Within r2SCAN+rVV10, one Ar atom in amorphous SnO2 (at one cell's lowest site, centred 2.3 Å from the nearest atom of the undisturbed glass, closest contact Ar to O 2.60 Å) (remark: not checked against measurements; a learned potential made the glass) is found to have a solution energy (from the free gas, negative if bound) of 1.02 eV and a zero-point correction to the solution energy of 0.03 eV.

Within r²SCAN, a La dopant on a Si site (La_Si) in TiSi₂ (No. 63) (energetically preferred site among the inequivalent ones) (remark: not checked against measurements) is found to have a solution energy (against bulk La and bulk Si) of 4.00 eV.

Ca on Ni's site in NiAl (Pm-3m) (rich limits set by the pure elements or spontaneous vacancies, ignoring other compounds) was studied in optB86b-vdW on r2SCAN geometries (remark: not checked against measurements; may not be converged with the cell's size), where its solution energy (Ni-rich, Ca from bulk Ca) equals 3.74 eV and its solution energy (Al-rich, Ca from bulk Ca) equals 2.67 eV.

Within optB86b-vdW on r2SCAN geometries, Bi on Ni's site in Ni2Si (Pnma) (the lowest of the inequivalent sites, rich limits set by the pure elements or spontaneous vacancies, ignoring other compounds) (remark: not checked against measurements) is found to have a solution energy (Ni-rich, Bi from bulk Bi) of 5.36 eV and a solution energy (Si-rich, Bi from bulk Bi) of 4.55 eV.

Within r2SCAN+rVV10 on r2SCAN geometries, an extra Rh atom in amorphous GeS2 (charge +3, Fermi level at mid-gap, mean over cells' lowest sites) (remark: not checked against measurements; a learned potential made the glass; the guest binds to a flaw of the glass in some cells; charge or spin leaves the guest in some cells; an electronic state is unsure; the glass settled further in some cells) is found to have a solution energy (against bulk Rh) of 2.91 eV and a solution energy (against a free Rh atom) of -2.88 eV.

Within optB86b-vdW on r2SCAN geometries, a Fe dopant on a Rh site (Fe_Rh) in RhAl (No. 221) (chemical potentials bounded by the elemental phases or spontaneous vacancy formation, competing compounds not considered) (remark: not checked against measurements) is found to have a solution energy (Rh-rich, Fe from bulk Fe) of 1.09 eV and a solution energy (Al-rich, Fe from bulk Fe) of -0.64 eV.

One N2 molecule in Y₂O₃ (amorphous) (lowest-energy site in one cell, centered 1.41 Å from the nearest atom of the pristine glass, shortest contact N–O 2.51 Å) was studied in PBE0-D3(BJ) on r2SCAN+rVV10 geometries (remark: not checked against measurements; a learned potential made the glass; bonds of the glass change; counted from a lower form of the glass), where its solution energy (from the free gas, negative if bound) equals 0.51 eV.

a single Ni interstitial in borosilicate glass containing four B per 15 Si atoms (q = -1, EF = Eg/2 above the VBM, average of the lowest-energy sites of all cells) was studied in DD-PBE0 on r2SCAN geometries (remark: not checked against measurements; the glass is a bond-switching model), where its solution energy (against a free Ni atom) equals 1.93 eV.